Calculated properties

When VIr3 on SiGe(110) is calculated with r2SCAN, the specific interface energy γ_i is 0.22 J/m^2.
When NbIr3/ZnO (0001) is calculated with r2SCAN, the specific interface energy γ_i is 0.21 J/m^2.
When RhSn2/BAs (110) is calculated with r2SCAN, the specific interface energy γ_i is 1.27 J/m^2.
We ran r2SCAN on ScCu/AlSb (001) and found that its specific interface energy γ_i is -0.44 J/m^2.
We ran r2SCAN on VSi2/GaN (000-1) and found that its specific interface energy γ_i is 2.45 J/m^2.
When PtGe/GaN (000-1) is calculated with r2SCAN, the specific interface energy γ_i is 1.35 J/m^2.
When Nb3Au2/ZnO (10-10) is calculated with r2SCAN, the specific interface energy γ_i is 0.70 J/m^2.
We ran r2SCAN on Nb3Ga2/3C-SiC (001) and found that its specific interface energy γ_i is 1.80 J/m^2.